At the transition-state theory on rev-vdW-DF2//r²SCAN+rVV10 level, the reaction [C2H3O2]* + HfCp(NMe2)3 → NMe2* + [C2H3O2]Hf(C5H5)(NMe2)2 (HfCp(NMe2)3 = (cyclopentadienyl)tris(dimethylamido)hafnium) at a full inhibitor layer of acetic acid (bound by AcOH + NH2* → C2H3O2* + NH3; 4.3 per nm²), less one molecule per cell, on amorphous Si3N4 surface with 4.3 NH2 nm⁻² and 4.3 NH nm⁻² (cell footprint 1.16 nm², gas pressure set to 10 Pa) (remark: not checked against measurements; from a constrained structure, not a true saddle; its edge-sharing tetrahedra may be unusually reactive; one patch of a glass that a learned potential made; the slab has a lower form; with estimated vibrations) shows a log10 k_fwd (k_fwd in s⁻¹, adsorbed reactant) at 250 °C of -5.6. At the transition-state theory on rev-vdW-DF2//r²SCAN+rVV10 level, the reaction aniline → NHPh* + H* (by N-H scission, opening one of the surface's Si-O bonds) on (101)-oriented α-cristobalite SiO2 capped with 4.9 NH2 per nm² of surface (cell footprint 1.63 nm², gas pressure set to 10 Pa) (remark: this method missed its lab check on sticking probabilities; the slab has a lower form; the surface is metastable, as it has a lower form; with estimated vibrations) shows a log10 k_fwd (k_fwd in s⁻¹, adsorbed reactant) at 250 °C of -7.6. According to transition-state theory on HSE06-D3(BJ)//r²SCAN+rVV10, the reaction Mo(CO)6 → Mo(CO)5* + CO at a full inhibitor layer of hexafluoroacetylacetone (enol) (bound by Hhfac + OH* → C5HO2F6* + H2O; 2.7 per nm²), less one molecule per cell, on amorphous Al2O3 film surface with an areal OH density of 7.2/nm² (cell footprint 1.11 nm², gas pressure set to 10 Pa) (remark: not checked against measurements; an unconfirmed saddle; one patch of a glass that a learned potential made; the slab has a lower form; with estimated vibrations) has a log10 k_fwd (k_fwd in s⁻¹, adsorbed reactant) at 250 °C of -7.6. According to transition-state theory on ωB97M-V//r²SCAN+rVV10, the reaction O-[C3H9Si]* + HfCpCl3 → O-Hf(C5H5)Cl2* + [C3H9Si]Cl (HfCpCl3 = trichloro(cyclopentadienyl)hafnium) at a full inhibitor layer of (dimethylamino)trimethylsilane (bound by SiMe3(NMe2) + H* → SiC3H9* + C2H7N; 2.5 per nm²), less one molecule per cell, on amorphous HfO2 film surface with an areal OH density of 6.7/nm² (cell footprint 1.19 nm², gas pressure set to 10 Pa) (remark: not checked against measurements; one patch of a glass that a learned potential made; with estimated vibrations) has a log10 k_fwd (k_fwd in s⁻¹, adsorbed reactant) at 250 °C of -10.1.